Computed values

Task: estimate the r2SCAN+rVV10 result for Sr3Al2Bi4 (space group C2/c, no. 15).
Answer: cell volume per atom 34.2 Å³/atom

Task: estimate the r2SCAN result for YCo2B2 (space group P-1, no. 2).
Answer: ΔEf -0.48 eV/atom

Task: estimate the r2SCAN result for Ra2ZrTiO6 (space group Fm-3m, no. 225).
Answer: average Bader volume per Ra atom 23.6 Å^3, average Bader volume per Zr atom 10.1 Å^3, average Bader volume per Ti atom 7.1 Å^3 and average Bader volume per O atom 13.0 Å^3

Q: What does r2SCAN with spin–orbit coupling give for MgIn2Po4 (space group I-42m, no. 121)?
A: The r2SCAN gap with SOC is 0.00 eV.

Q: What does r2SCAN give for SrGaSnH (space group P3m1, no. 156)?
A: The Bader partial charge averaged over Sr sites is 1.44 e, the Bader partial charge averaged over Ga sites is -0.03 e, the Bader partial charge averaged over Sn sites is -0.81 e and the Bader partial charge averaged over H sites is -0.59 e.

Task: estimate the r2SCAN result for PuSi2 (space group I4_1/amd, no. 141).
Answer: imaginary part of the dielectric constant due to interband transitions at 0.5 eV 62, imaginary part of the dielectric constant due to interband transitions at 0.75 eV 41, imaginary part of the dielectric constant due to interband transitions at 1 eV 35, imaginary part of the dielectric constant due to interband transitions at 1.25 eV 33, imaginary part of the dielectric constant due to interband transitions at 1.5 eV 33 and imaginary part of the dielectric constant due to interband transitions at 2 eV 24

Q: What does r2SCAN give for SnNbF6 (space group C2/m, no. 12)?
A: The ∂Eg/∂p is 219 meV/GPa, the computed V(dE_g/dV) is -0.89 eV, the computed rate of change of the minimum vertical gap with the natural logarithm of volume is -0.65 eV, the logarithmic derivative of the magnetic moment with respect to volume is 0.01 and the hydrostatic bulk modulus is 4.1 GPa.

Task: estimate the r2SCAN result for AgZrO(PO4) (space group C2/c, no. 15).
Answer: ∂Eg/∂p -8.3 meV/GPa, computed V(dE_g/dV) 0.68 eV, computed rate of change of the minimum vertical gap with the natural logarithm of volume 0.77 eV and hydrostatic bulk modulus 82.0 GPa

Task: estimate the r2SCAN+rVV10 result for WMoTeSe3 (space group P-6m2).
Answer: hole effective mass mh* in the (001) plane 0.63 mₑ

Task: estimate the r2SCAN+rVV10 result for AgMgSn2Te4 (space group P2/m, no. 10).
Answer: computed band-gap energy 0.00 eV

Task: estimate the r2SCAN result for SrIrIO6 (space group P312).
Answer: shortest I–O bond length 1.95 angstrom, shortest Ir–O bond length 2.02 angstrom and shortest Sr–O bond length 2.52 angstrom

Q: What does r2SCAN+rVV10 shifted to the HSE06 gap give for LiSrBr3 (space group C2/c)?
A: The refractive index at 589 nm nearly normal to the bc plane is 1.78, the refractive index n along [010] at λ = 589 nm is 1.78 and the n (λ = 589 nm, E at 6° to c) is 1.80.

Q: What does r2SCAN+rVV10 give for Al4SnSe7 (space group Pmn2_1, no. 31)?
A: The energy separation between the two highest valence bands is 0.00 eV.

Task: estimate the r2SCAN result for La3Mg3Pt2Au (space group P-62m).
Answer: n(La 5d) per atom summed over filled states 2.4, La 5d-band center vs. EF (occupied states) -2.22 eV, n(La 4f) per atom summed over filled states 0.2, La 4f-band center vs. EF (occupied states) -1.96 eV, n(Pt 5d) per atom summed over filled states 9.0 and Pt 5d-band center vs. EF (occupied states) -3.40 eV

Task: estimate the r2SCAN result for Sr3Zn2Al4 (space group C2/m).
Answer: bare Drude plasma energy 3.15 eV, smallest principal Drude plasma energy ħω_p 2.31 eV, lowest bulk plasmon energy 11.45 eV, plasmonic figure of merit −ε′/ε″ at 633 nm 0.15, opaque-surface solar absorptance α_sol 43 % and daylight transmittance of a 10 nm film 28 %

Task: estimate the r2SCAN result for ScTaC (space group Pmmn, no. 59).
Answer: reflectivity at 450 nm 38 %, reflectivity at 550 nm 43 %, reflectivity at 633 nm 52 % and reflectivity at 650 nm 52 %

Task: estimate the r2SCAN result for Sr2MnRh3Sb4 (space group P-4m2).
Answer: shortest Rh–Sb bond length 2.62 angstrom, shortest Mn–Sb bond length 2.72 angstrom and shortest Sr–Sb bond length 3.48 angstrom

Task: estimate the r2SCAN result for Pd8Al2Bi (space group Cm, no. 8).
Answer: worst-axis resistivity scaling figure of merit ρ0 × λ 17.8 ×10⁻¹⁶ Ω m²

Q: What does r2SCAN+rVV10 give for SrLaI4 (space group C2/c, no. 15)?
A: The magnitude of e²qQ/h at the La site is 42.7 MHz and the highest nuclear quadrupole resonance frequency of lanthanum is 8.93 MHz.

Q: What does r2SCAN give for La5PtIn2 (space group Pbam, no. 55)?
A: The Drude plasma energy ħΩ_p is 2.01 eV, the vF,rms is 2.15 ×10⁵ m/s, the product of resistivity and mean free path is 28.4 ×10⁻¹⁶ Ω m², the ωp,min is 1.82 eV, the plasma frequency along the direction where it is highest is 2.30 eV and the ρλ product along the best axis is 21.1 ×10⁻¹⁶ Ω m².

Task: estimate the r2SCAN result for Pd4CuIn (space group C2/m, no. 12).
Answer: Fermi-level DOS projected onto Pd 4d orbitals (per eV per Pd atom) 0.31, Fermi-level DOS projected onto Cu 3d orbitals (per eV per Cu atom) 0.14, Fermi-level DOS projected onto In 5s orbitals (per eV per In atom) 0.090 and Fermi-level DOS projected onto In 5p orbitals (per eV per In atom) 0.34

Q: What does r2SCAN give for Yb2Ga (space group Pnma, no. 62)?
A: The principal EFG component Vzz at the Ga site is 3.80 ×10²¹ V/m², the asymmetry parameter η of the Ga EFG tensor is 0.69, the magnitude of e²qQ/h at the Ga site is 15.7 MHz and the highest nuclear quadrupole resonance frequency of gallium is 8.46 MHz.

Task: estimate the r2SCAN result for YScRuRh (space group P4mm, no. 99).
Answer: imaginary part of the dielectric constant due to interband transitions at 0.5 eV 61, imaginary part of the dielectric constant due to interband transitions at 0.75 eV 39, imaginary part of the dielectric constant due to interband transitions at 1 eV 22, imaginary part of the dielectric constant due to interband transitions at 1.25 eV 19, imaginary part of the dielectric constant due to interband transitions at 1.5 eV 14 and imaginary part of the dielectric constant due to interband transitions at 2 eV 11

Task: estimate the HSE06 result for SrIn2S4 (space group Cmcm).
Answer: computed band-gap energy 1.75 eV

Task: estimate the r2SCAN result for HfRhSn (space group P-62c, no. 190).
Answer: shear modulus of elasticity 71.8 GPa, Young's modulus E 188 GPa, Poisson coefficient 0.31, mass density 11.9 g/cc, hydrostatic bulk modulus 160 GPa and universal anisotropy index A^U 0.21

Task: estimate the r2SCAN+rVV10 result for Cs2Zr7CI18 (space group R-3, no. 148).
Answer: ΔEf -1.25 eV/atom

Task: estimate the r2SCAN+rVV10 result for KLiGaI3 (space group P2_1/m, no. 11).
Answer: magnitude of e²qQ/h at the Li site 0.036 MHz, highest nuclear quadrupole resonance frequency of lithium 0.019 MHz, principal EFG component Vzz at the Ga site -0.98 ×10²¹ V/m², asymmetry parameter η of the Ga EFG tensor 0.12, magnitude of e²qQ/h at the Ga site 4.07 MHz and highest nuclear quadrupole resonance frequency of gallium 2.04 MHz

Q: What does r2SCAN give for La3W2N6 (space group I4/mmm)?
A: The principal EFG component Vzz at the W site is 35.6 ×10²¹ V/m² and the asymmetry parameter η of the W EFG tensor is 0.00.

Q: What does r2SCAN give for BaAu3Sn (space group I4mm, no. 107)?
A: The reflectivity at 450 nm is 53 %, the reflectivity at 550 nm is 63 %, the reflectivity at 633 nm is 63 % and the reflectivity at 650 nm is 65 %.

Q: What does r2SCAN give for Hf3Cu4Ge4 (space group Immm, no. 71)?
A: The λ_dip (reflectance) is 690 nm and the reflectance at the dip is 46 %.

Task: estimate the r2SCAN result for FeNiPd6 (space group P4/mmm, no. 123).
Answer: magnetisation μ0M 0.66 T and spin polarization at the Fermi level -61 %

Q: What does r2SCAN give for Na3Pa2NbN6 (space group C2/m, no. 12)?
A: The n(Pa 6d) per atom summed over filled states is 1.9, the centre of gravity of the occupied Pa 6d states with respect to the top of the valence band is -2.91 eV, the n(Pa 5f) per atom summed over filled states is 1.6, the centre of gravity of the occupied Pa 5f states with respect to the top of the valence band is -1.45 eV, the n(Nb 4d) per atom summed over filled states is 3.0 and the centre of gravity of the occupied Nb 4d states with respect to the top of the valence band is -2.97 eV.